First-principles data

Si-O bond breaking by H2O2(aq), without O-O scission, in SiO2 modeled as a Si(OSiH3)F2-OSiH3 cluster, plus 3 explicit H2O, etchant conc. 1 M, proceeding associatively on a path other than the lowest found | PBE0-D3(BJ)/SMD//B3LYP-D4 (remark: this method missed its lab check) | ΔG‡(25 °C, largest rise from reactants or any earlier minimum) 82.5 kJ/mol
rupture of the Sn–N bond of Sn(OH)3-NHSn(OH)3 (a molecular model of the oxidised surface of tin nitride) by the OH⁻ anion in water, 3 additional explicit water molecules, 1 M etchant, hydrolysis | LC-ωPBE-D3(BJ)/SMD//B3LYP-D4 (remark: this method missed its lab check; the metal has fewer neighbors than in many solids, so may react far more easily than its film; the metal may hold too few waters; ωB97M-V's barriers on metals are below measured ones; forms with a further bridge, which can be much lower, were left out) | ΔG‡(25 °C, largest rise from reactants or any earlier minimum) 54.3 kJ/mol | decadic logarithm of the Eyring–Polanyi rate per bond in s⁻¹ at 25 °C with etchant at 1 mol dm⁻³ 3.3
Si-N bond-breaking reaction in wet etching of silicon nitride by aqueous F⁻ (cluster model Si(NH2)2F-NHSiH3), plus 4 explicit H2O, etchant conc. 1 M, proceeding associatively on a path other than the lowest found | PBE0-D3(BJ)/SMD//B3LYP-D4 (remark: this method missed its lab check; ωB97M-V's Si-N barriers are far below those from measured etch rates) | ΔG‡(25 °C, largest rise from reactants or any earlier minimum) 83.0 kJ/mol
reaction in which H3PO4 cleaves the Hf–N bond of Hf(OH)3-NHHf(OH)3, a model fragment of an oxidised hafnium nitride surface, in an aqueous medium, 3 additional explicit water molecules, 1 M etchant, alternative to the lowest pathway found, incoming group binds to the metal first | r2SCAN-D4/SMD//B3LYP-D4 (remark: this method missed its lab check; rough, as a constrained structure stands in for a saddle; the metal has fewer neighbors than in many solids, so may react far more easily than its film; the metal may hold too few waters; ωB97M-V's barriers on metals are below measured ones; forms with a further bridge, which can be much lower, were left out) | ΔG‡(25 °C, largest rise from reactants or any earlier minimum) 65.5 kJ/mol
scission of the Si-N bond of Si(OH)3-N(SiH3)2 (a Si3N4 model cluster) by HF2⁻ in aqueous solution, plus 3 explicit H2O, etchant conc. 1 M, proceeding associatively on a path other than the lowest found | DLPNO-CCSD(T)/CBS//B3LYP-D4 plus ωB97M-V/SMD solvation (remark: this method missed its lab check; ωB97M-V's Si-N barriers are far below those from measured etch rates) | ΔG‡(25 °C, largest rise from reactants or any earlier minimum) 75.6 kJ/mol
breaking of the Nb-O bond in a cluster model of Nb2O5, NbO(OH)2-ONbO(OH)2, on reaction with HF in the aqueous phase, 3 additional explicit H₂O, etchant at 1 mol L⁻¹, path starting with binding of the new group at the metal center | r2SCAN-D4/SMD//B3LYP-D4 (remark: this method missed its lab check; a lower path may exist; the metal has fewer neighbors than in many solids, so may react far more easily than its film; the metal may hold too few waters; ωB97M-V's barriers on metals are below measured ones; forms with a further bridge, which can be much lower, were left out) | Gibbs free energy barrier at 25 °C (largest rise from the reactants or any preceding minimum, including off-path minima) 68.5 kJ/mol | decadic logarithm of the Eyring–Polanyi rate per bond in s⁻¹ at 25 °C with etchant at 1 mol dm⁻³ 0.8
cleavage of the Si–N bond by aqueous F⁻ in the Si(OH)3-N(CH3)2 cluster model of SiCN, associative pathway, 3 additional explicit waters, etchant concentration 1 mol/L | r2SCAN-D4/SMD//B3LYP-D4 (remark: this method missed its lab check; ωB97M-V's Si-N barriers are far below those from measured etch rates) | ΔG‡(25 °C, largest rise from reactants or any earlier minimum) 38.4 kJ/mol | decadic logarithm of the Eyring–Polanyi rate per bond in s⁻¹ at 25 °C with etchant at 1 mol dm⁻³ 6.1
Si-O bond breaking by H3PO4 (aqueous, SiO_xN_y cluster model Si(NH2)(OH)2-OSiH3), associative pathway, 3 additional explicit waters, etchant concentration 1 mol/L | PBE0-D3(BJ)/SMD//B3LYP-D4 (remark: this method missed its lab check; probably overstates the barrier, as another protonated group would leave first) | ΔG‡(25 °C, largest rise from reactants or any earlier minimum) 67.6 kJ/mol | decadic logarithm of the Eyring–Polanyi rate per bond in s⁻¹ at 25 °C with etchant at 1 mol dm⁻³ 0.9